At the DFT (LDA) level, a (110)-oriented Sn$_{2}$Mg surface (C2/m) (6.1 Å film) shows a workfunction of 4.05 eV.

At the DFT-r2SCAN level, a neutral Te vacancy (site 2 of 2) in BaSn5Te6 (C2/m) (36-atom cell) shows a mean outward NN displacement Δr around the defect of -0.343 Å and a maximum host-atom displacement of 1.058 Å.

At the DFT (LDA) level, B$_{2}$NP (P-4m2) (remark: doubtful: it includes the strain energy of another functional's geometry) shows a formation energy of -0.55 eV per atom.

At the DFT-HSE06 level, a neutral Ti-on-Be antisite in BeTi (Pm-3m) (64-atom cell) (remark: doubtful) shows a total magnetization of the cell of 2 μ_B.

At the rVV10 level, a sheet of BiIn2Sb3Te9 (Cm) (1 layer) shows a conduction band minimum below the vacuum level of 4.90 eV.

According to DFT-PBEsol, a (100)-oriented Ag$_{3}$Co$_{5}$ surface (Imm2) (6.6 Å film) has a net magnetization of 1.13 μ_B/atom.

At the DFT-r2SCAN level, Hg$_{3}$CdTe$_{4}$ (I-42m) shows an elastic stiffness c44 of 19.78 GPa, a ν$_{VRH}$ of 0.347, a longitudinal acoustic velocity (polycrystalline average) of 2.854 km s⁻¹, an aggregate shear-wave velocity V$_{S}$ of 1.381 km s⁻¹ and a Debye temperature (elastic) of 140.6 K.

At the DFT-r2SCAN level, a neutral Pd vacancy in BaPdP (P-6m2) (24-atom cell) (remark: doubtful) shows a near-Fermi-level density of states (DOS, window half-width ≈ 0.4 eV) of 0.588 states/eV per atom.

At the N12 level, the (001) surface of Mg6Sn5Bi (Immm) (21.7 Å film) shows a theoretical energy band gap of 0.00 eV.

According to DFT-r2SCAN, V$_{\mathrm{Zn}}^{0}$ in Zn$_{4}$AgCa (F-43m) (24-atom cell, from the pure elements) has a defect formation energy of 0.22 eV.

According to SOGGA, ZnRh$_{2}$Y$_{3}$Mg$_{3}$ (P-62m) has a near-Fermi-level density of states (DOS, window half-width ≈ 0.2 eV) of 0.636 states/eV per atom.

At the DFT-r2SCAN level, V$_{\mathrm{Ti}}^{0}$ (site 2 of 3) in MoTi$_{7}$C$_{4}$ (R3m) (24-atom cell, from the pure elements) shows a defect formation energy of 4.35 eV.

At the DFT-PBEsol level, In$_{\mathrm{Nb}}$ in Co$_{2}$Nb (Fd-3m) (1 in 8) shows a substitution energy E$_{sub}$ of 0.57 eV.

At the DFT-r2SCAN level, a (100) film of Co2PtNi3Al6 (about 12 Å thick ({102} on the underlying tetragonal axes), with Ru for the outermost Co) (remark: doubtful) shows a workfunction of 4.86 eV.

According to DFT-HSE06, a neutral In vacancy (site 1 of 2) in CaIn6Ga (P4/mmm) (32-atom cell) has a near-Fermi-level density of states (DOS, window half-width ≈ 0.4 eV) of 0.410 states/eV per atom.

At the DFT (LDA) level, V$_{\mathrm{In}}^{0}$ (next to 3 N and 1 P) in Al$_{2}$In$_{2}$NP$_{3}$ (P3m1) (32-atom cell) (remark: doubtful: the moment doesn't fit the electron count, so bands are partly filled on this k-mesh) shows a total magnetization of the cell of 1.448 μ_B and a maximum site-projected spin moment of 0.370 μ_B.

According to DFT-r2SCAN, Ir$_{3}$Ru$_{3}$W$_{2}$ (Pm) has a near-Fermi-level density of states (DOS, window half-width ≈ 0.4 eV) of 0.502 states/eV per atom.

According to DFT-r2SCAN, V$_{\mathrm{Ge}}^{0}$ in TiYGe (I4/mmm) (30-atom cell, from the pure elements) has a defect formation energy of 3.69 eV.

According to vdW-DF-C09, Al$_{2}$Cu$_{2}$PtCoZr$_{2}$ (P-4m2) has a near-Fermi-level density of states (DOS, window half-width ≈ 0.4 eV) of 0.594 states/eV per atom.

According to DFT-r2SCAN, a (100)-oriented In$_{3}$Pd$_{2}$ surface (P4/mbm) (3.6 Å film) has an average nearest-neighbour interatomic distance of 2.657 Å, a separation of the film's two opposite outermost atomic planes of 2.589 Å and a minimum distance between any two atoms of 2.600 Å.

According to DFT (LDA), Au$_{\mathrm{Al}}$ in B2 AlCo (Pm-3m) (1 in 16) has a near-Fermi-level density of states (DOS, window half-width ≈ 0.4 eV) of 0.509 states/eV per atom.

At the optB88-vdW level, Hg$_{\mathrm{Ag}}$ in Ag$_{2}$CaS$_{2}$ (P-3m1) (1 in 18) (remark: doubtful: the moment doesn't fit the electron count, so bands are partly filled on this k-mesh) shows a total magnetization of the cell of 0.892 μ_B and a maximum site-projected spin moment of 0.190 μ_B.

At the DFT-r2SCAN level, V$_{\mathrm{Ru}}^{0}$ in NiRuMo$_{2}$Si$_{2}$ (R3m) (24-atom cell, from the pure elements) shows a defect formation energy of 1.39 eV.

At the DFT-r2SCAN level, V$_{\mathrm{Ru}}^{0}$ (next to 6 Ru, 7 Si and 1 Ti) in Ru$_{6}$TiSi$_{5}$ (C2/m) (36-atom cell) shows a near-Fermi-level density of states (DOS, window half-width ≈ 0.4 eV) of 0.195 states/eV per atom.

According to vdW-DF-cx, Cu$_{2}$RuO$_{5}$ (C2/m) has a near-Fermi-level density of states (DOS, window half-width ≈ 0.4 eV) of 0.554 states/eV per atom.

At the MACE-MPA-0+D3(BJ) (machine-learned potential) level, Al$_{\mathrm{Ga}}$ in Ga$_{2}$In$_{2}$P$_{3}$As (Fmm2) (1 in 8) shows a substitution energy E$_{sub}$ of -0.33 eV.

According to r2SCAN+D3(BJ)-ATM, V$_{\mathrm{K}}^{0}$ (site 2 of 2) in SnCaK$_{2}$O$_{4}$ (P2/m) (32-atom cell, from the pure elements) has a defect formation energy of 3.99 eV.

According to WC, Mg$_{\mathrm{Ag}}^{0}$ in ZnAgMgSr (R3m) (32-atom cell) has a near-Fermi-level density of states (DOS, window half-width ≈ 0.4 eV) of 0.547 states/eV per atom.

At the DFT-HSE06 level, RbCl2 (I4/mmm) shows a volume of 38.7 Å^3/atom.

At the DFT-HSE06 level, S$_{\mathrm{Pb}}^{0}$ in Pb$_{2}$MgS$_{3}$ (Immm) (30-atom cell, from the pure elements) (remark: doubtful: it includes the strain energy of another functional's geometry) shows a defect formation energy of 4.02 eV.

According to DFT-HSE06, Vac$_{\mathrm{W}}^{0}$ in W$_{2}$V$_{2}$CN$_{3}$ (Fmm2) (24-atom cell, from the pure elements) (remark: doubtful: it includes the strain energy of another functional's geometry) has a defect formation energy of 2.52 eV.

At the HSE12s level, a (001)-oriented MoV$_{2}$Ge$_{6}$ surface (C222) (19.7 Å film) shows a near-Fermi-level density of states (DOS, window half-width ≈ 0.2 eV) of 0.197 states/eV per atom, a spin polarization around the Fermi energy of -66.81 % and a maximum site-projected spin moment of 2.486 μ_B.